Compound & Space group & Functional & Bulk modulus divided by modulus of rigidity & Longitudinal acoustic velocity [km/s] & S-wave velocity V$_{S}$ [km/s] & Debye-averaged speed of sound [km/s] & T$_{Debye}$ [K] & Glass limit of κ$_{lat}$ [W/m-K] \\
\hline
Ti5TaO12 & C2/m & r2SCAN+U & 2.00 & 8.57 & 4.70 & 5.24 & 707 & 2.1 \\
K$_{3}$FeS$_{3}$ & P2$_{1}$/c, No. 14 & r2SCAN+rVV10 & 2.16 & 3.97 & 2.12 & 2.37 & 236 & 0.51 \\
Fe$_{2}$TeO$_{6}$ & P4$_{2}$/mnm, No. 136 & r2SCAN+U & 2.01 & 7.68 & 4.20 & 4.68 & 631 & 1.8 \\
Ba$_{3}$SiO & Pm$\bar{3}$m, No. 221 & r2SCAN+rVV10 & 1.54 & 4.11 & 2.42 & 2.68 & 256 & 0.51 \\